Zr3C2 [C2/m, #12] | PET-MAD-S 1.6 (machine-learned potential) | lowest optical phonon at the zone centre (negative if imaginary): 158.2 cm⁻¹
SbOF (antimony(III) oxyfluoride) [Pna21, #33] | HSE06+D3(BJ) | lowest optical phonon at the zone centre (negative if imaginary): 45.14 cm⁻¹
NdOs2Al2B [P4/mmm, #123] | PET-OMat-S (machine-learned potential) | lowest optical phonon at the zone centre (negative if imaginary): 64.56 cm⁻¹
MgMn3Se2Te2 [P3m1, #156], under an applied pressure of 8 GPa | CHGNet 0.3.0 (machine-learned potential) | lowest optical phonon at the zone centre (negative if imaginary): -39.71 cm⁻¹
Al7As2Sb5 [R3m, #160] | GGA-PBEsol | lowest optical phonon at the zone centre (negative if imaginary): 30.75 cm⁻¹
trigonal selenium, -2.25% (10-10) biaxial strain, out-of-plane dimension fixed | r²SCAN+D3(BJ) | lowest optical phonon at the zone centre (negative if imaginary): 116.9 cm⁻¹
AgSbF6 [R-3] | r2SCAN meta-GGA (remark: doubtful: it relaxed to a cell whose proportions differ from the given one's by over 8%) | lowest optical phonon at the zone centre (negative if imaginary): 75.80 cm⁻¹
BaPdSnSi2 [I4mm] | PET-OMAD-S (machine-learned potential) | lowest optical phonon at the zone centre (negative if imaginary): 78.34 cm⁻¹